Computed values

When the neutral V_Ti defect (site 3 of 4) in Nb1 Si8 Ti6 Zr1 [P2/m] (cell size N_atoms = 32) is calculated with r²SCAN, the mean outward shift of the defect site's first shell of neighbours is -0.075 Å and the largest shift of a host atom is 0.243 Å.

We ran r²SCAN on the neutral V_Co defect in Co2 Hf3 Si4 [C2/m] (cell size N_atoms = 27) and found that its mean outward shift of the defect site's first shell of neighbours is -0.080 Å and its largest shift of a host atom is 0.124 Å.

We ran r²SCAN on the neutral V_Zn defect in Hg1 Pb1 Te4 Zn2 [Pmm2] (cell size N_atoms = 32) and found that its mean outward shift of the defect site's first shell of neighbours is -0.027 Å and its largest shift of a host atom is 0.291 Å.

When the neutral V_La defect in Fe2 La1 [Fd-3m] (cell size N_atoms = 24) is calculated with GGA-PBEsol, the mean outward shift of the defect site's first shell of neighbours is -0.079 Å and the largest shift of a host atom is 0.539 Å.

When the neutral Ti_Ge defect (5-fold site) in Ge2 O8 Ti1 Zr1 [Cm] (cell size N_atoms = 36) is calculated with GGA-PBEsol, the mean outward shift of the defect site's first shell of neighbours is 0.038 Å and the largest shift of a host atom is 0.097 Å.

When the neutral V_Bi defect in Bi2 Mg1 Zr6 [P31m] (cell size N_atoms = 27) is calculated with r²SCAN, the mean outward shift of the defect site's first shell of neighbours is -0.205 Å and the largest shift of a host atom is 0.716 Å.

We ran r²SCAN on the neutral V_Ga defect (site 5 of 5) in Al2 As6 Ga5 Sb1 [R3m] (cell size N_atoms = 42) and found that its mean outward shift of the defect site's first shell of neighbours is -0.188 Å and its largest shift of a host atom is 0.226 Å.

We ran r²SCAN on the neutral V_Cu defect in As2 Au1 Cu1 K4 [C2/m] (cell size N_atoms = 32) and found that its mean outward shift of the defect site's first shell of neighbours is 0.168 Å and its largest shift of a host atom is 0.194 Å.

We ran r²SCAN on the neutral V_Pd defect (site 2 of 3) in Ba2 Pd4 Sb3 Sc1 [P-4m2] (cell size N_atoms = 30) and found that its mean outward shift of the defect site's first shell of neighbours is 0.012 Å and its largest shift of a host atom is 0.088 Å.

We ran r²SCAN on the neutral Rh_Co defect in Co1 Rh3 [P6_3/mmc] (cell size N_atoms = 24) and found that its mean outward shift of the defect site's first shell of neighbours is 0.021 Å and its largest shift of a host atom is 0.023 Å.

When the neutral Mo_W defect (next to 6 Te) in Mo1 S6 Te2 W3 [P-6m2] (cell size N_atoms = 36) is calculated with rev-vdW-DF2, the mean outward shift of the defect site's first shell of neighbours is -0.009 Å and the largest shift of a host atom is 0.010 Å.

We ran r²SCAN on the neutral V_Te defect (site 1 of 2) in La8 Sb3 Sn1 Te4 [R-3m] (cell size N_atoms = 32) and found that its mean outward shift of the defect site's first shell of neighbours is -0.010 Å and its largest shift of a host atom is 0.053 Å.

We ran r²SCAN on a neutral Tl vacancy in YTlSeTe [R3m] (28-atom cell) and found that its mean outward shift of the defect site's first shell of neighbours is -0.043 Å and its largest shift of a host atom is 0.118 Å.

We ran r²SCAN on the neutral Se_Te defect (site 2 of 3) in K2 Sb2 Se1 Te3 [P1] (cell size N_atoms = 32) and found that its mean outward shift of the defect site's first shell of neighbours is -0.111 Å and its largest shift of a host atom is 0.176 Å.

When a neutral Sb-on-Al antisite (site 7 of 7) in Al7As2Sb5 [P1] (42-atom cell) is calculated with r²SCAN, the mean outward shift of the defect site's first shell of neighbours is 0.261 Å and the largest shift of a host atom is 0.429 Å.

We ran r²SCAN on a neutral Sc-on-Ti antisite in Sc3Ti2TaN6 [C2/m] (36-atom cell) and found that its mean outward shift of the defect site's first shell of neighbours is 0.039 Å and its largest shift of a host atom is 0.043 Å.